DFT results

- Sr₆CuAu (P-31c, no. 163): r²SCAN Cu 3d PDOS per atom integrated over occupied states 9.9, occupied Cu 3d band centre relative to EF -3.07 eV, Au 5d PDOS per atom integrated over occupied states 9.9, occupied Au 5d band centre relative to EF -5.00 eV
- SrCa₂Si₃O₉ (P-1, no. 2): r²SCAN Si 3p PDOS per atom integrated over occupied states 0.9, band center ε_3p − E_VBM of occupied Si states -4.14 eV, O 2p PDOS per atom integrated over occupied states 5.2, band center ε_2p − E_VBM of occupied O states -2.34 eV
- BaCaPtAl (R3m): r2SCAN+rVV10 Ba 5p PDOS per atom integrated over occupied states 6.0, occupied Ba 5p band centre relative to EF -14.21 eV, Pt 5d PDOS per atom integrated over occupied states 9.3, occupied Pt 5d band centre relative to EF -3.54 eV, Al 3p PDOS per atom integrated over occupied states 2.6, occupied Al 3p band centre relative to EF -2.57 eV
- Ag₅Br₄F (R3m, no. 160): r2SCAN+rVV10 Ag 4d PDOS per atom integrated over occupied states 9.9, band center ε_4d − E_VBM of occupied Ag states -2.63 eV, Br 4p PDOS per atom integrated over occupied states 5.5, band center ε_4p − E_VBM of occupied Br states -3.21 eV, F 2p PDOS per atom integrated over occupied states 5.7, band center ε_2p − E_VBM of occupied F states -4.16 eV
- LaRhAl₆ (P4/mmm, no. 123): r²SCAN La 5d PDOS per atom integrated over occupied states 2.3, occupied La 5d band centre relative to EF -2.28 eV, La 4f PDOS per atom integrated over occupied states 0.2, occupied La 4f band centre relative to EF -1.37 eV, Rh 4d PDOS per atom integrated over occupied states 8.6, occupied Rh 4d band centre relative to EF -3.01 eV
- IrTe2Br (R3m): r2SCAN+rVV10 Ir 5d PDOS per atom integrated over occupied states 8.0, band center ε_5d − E_VBM of occupied Ir states -2.98 eV, Te 5s PDOS per atom integrated over occupied states 1.8, band center ε_5s − E_VBM of occupied Te states -11.74 eV, Te 5p PDOS per atom integrated over occupied states 3.9, band center ε_5p − E_VBM of occupied Te states -3.74 eV
- Rh₇Ge (Fm-3m, no. 225): r²SCAN Rh 4d PDOS per atom integrated over occupied states 8.2, occupied Rh 4d band centre relative to EF -2.97 eV, Ge 4s PDOS per atom integrated over occupied states 1.4, occupied Ge 4s band centre relative to EF -9.58 eV, Ge 4p PDOS per atom integrated over occupied states 2.7, occupied Ge 4p band centre relative to EF -4.72 eV
- Ag₄Au₃ (Immm, no. 71): r²SCAN Ag 4d PDOS per atom integrated over occupied states 9.9, occupied Ag 4d band centre relative to EF -4.66 eV, Au 5d PDOS per atom integrated over occupied states 9.8, occupied Au 5d band centre relative to EF -4.33 eV
- Li₂MnSbSe₄ (P2/m, no. 10): r²SCAN Mn 3d PDOS per atom integrated over occupied states 5.3, occupied Mn 3d band centre relative to EF -3.20 eV, Sb 5s PDOS per atom integrated over occupied states 1.8, occupied Sb 5s band centre relative to EF -8.62 eV, Sb 5p PDOS per atom integrated over occupied states 2.4, Se 4p PDOS per atom integrated over occupied states 4.8
- Ti₆CrBi₂ (P-62m, no. 189): r²SCAN Ti 3d PDOS per atom integrated over occupied states 2.9, occupied Ti 3d band centre relative to EF -1.48 eV, Cr 3d PDOS per atom integrated over occupied states 5.2, occupied Cr 3d band centre relative to EF -2.10 eV, Bi 6s PDOS per atom integrated over occupied states 1.7, occupied Bi 6s band centre relative to EF -11.99 eV
- C₇H₈N₂O₂ (Cc, no. 9): r2SCAN+rVV10 N 2p PDOS per atom integrated over occupied states 2.9, band center ε_2p − E_VBM of occupied N states -6.55 eV
- CaNiRuGa₂ (I-4m2, no. 119): r²SCAN Ga 4p PDOS per atom integrated over occupied states 2.5, occupied Ga 4p band centre relative to EF -2.70 eV
- Ba₂Ga₄AlGe₃ (P-4m2, no. 115): r²SCAN Al 3p PDOS per atom integrated over occupied states 2.1, occupied Al 3p band centre relative to EF -3.53 eV, Ge 4s PDOS per atom integrated over occupied states 1.4, occupied Ge 4s band centre relative to EF -8.71 eV, Ge 4p PDOS per atom integrated over occupied states 2.9, occupied Ge 4p band centre relative to EF -3.49 eV
- Ru₂TaGe (I4/mmm, no. 139): r²SCAN Ge 4p PDOS per atom integrated over occupied states 2.8, occupied Ge 4p band centre relative to EF -4.95 eV
- FeCo₆Ge₃ (P2₁/m, no. 11): r²SCAN Ge 4p PDOS per atom integrated over occupied states 3.0, occupied Ge 4p band centre relative to EF -5.10 eV
- CsGdS₂ (P6₃/mmc, no. 194): r2SCAN+rVV10 Cs 5p PDOS per atom integrated over occupied states 5.9, band center ε_5p − E_VBM of occupied Cs states -7.85 eV, Gd 5d PDOS per atom integrated over occupied states 1.8, Gd 4f PDOS per atom integrated over occupied states 7.1, band center ε_4f − E_VBM of occupied Gd states -3.70 eV, S 3p PDOS per atom integrated over occupied states 4.9
- RbIn₄Br₅ (I4/m, no. 87): r2SCAN+rVV10 Rb 4p PDOS per atom integrated over occupied states 6.0, band center ε_4p − E_VBM of occupied Rb states -10.84 eV, In 5s PDOS per atom integrated over occupied states 1.9, band center ε_5s − E_VBM of occupied In states -2.99 eV, In 5p PDOS per atom integrated over occupied states 0.8, Br 4p PDOS per atom integrated over occupied states 5.4
- PtIrTe₄ (P2/m, no. 10): r2SCAN+rVV10 Te 5p PDOS per atom integrated over occupied states 4.1, occupied Te 5p band centre relative to EF -3.52 eV
- LaCrGe₃ (P6₃/mmc, no. 194): r²SCAN La 5d PDOS per atom integrated over occupied states 2.2, occupied La 5d band centre relative to EF -3.69 eV, La 4f PDOS per atom integrated over occupied states 0.2, occupied La 4f band centre relative to EF -1.89 eV, Cr 3d PDOS per atom integrated over occupied states 5.1, occupied Cr 3d band centre relative to EF -2.37 eV
- Sc₂Ni₅AlB₂ (P4/mbm, no. 127): r²SCAN B 2p PDOS per atom integrated over occupied states 2.8, occupied B 2p band centre relative to EF -4.41 eV
- Na₄BiIn₃S₈ (R-3m, no. 166): r²SCAN S 3p PDOS per atom integrated over occupied states 4.9, band center ε_3p − E_VBM of occupied S states -2.19 eV
- V₆Mo₅Sn (Immm, no. 71): r²SCAN V 3d PDOS per atom integrated over occupied states 3.9, occupied V 3d band centre relative to EF -1.77 eV, Mo 4d PDOS per atom integrated over occupied states 5.4, occupied Mo 4d band centre relative to EF -2.26 eV, Sn 5s PDOS per atom integrated over occupied states 1.3, occupied Sn 5s band centre relative to EF -8.84 eV
- Cs₆TlAs₃ (P2₁/m, no. 11): r2SCAN+rVV10 Cs 5p PDOS per atom integrated over occupied states 5.9, band center ε_5p − E_VBM of occupied Cs states -9.75 eV, Tl 6s PDOS per atom integrated over occupied states 1.3, band center ε_6s − E_VBM of occupied Tl states -6.19 eV, Tl 6p PDOS per atom integrated over occupied states 1.9, As 4s PDOS per atom integrated over occupied states 1.7
- Hf₂ZrNi₃PdAs₄ (Pm, no. 6): r²SCAN Pd 4d PDOS per atom integrated over occupied states 9.2, occupied Pd 4d band centre relative to EF -3.83 eV, As 4s PDOS per atom integrated over occupied states 1.5, occupied As 4s band centre relative to EF -12.33 eV, As 4p PDOS per atom integrated over occupied states 3.8, occupied As 4p band centre relative to EF -4.47 eV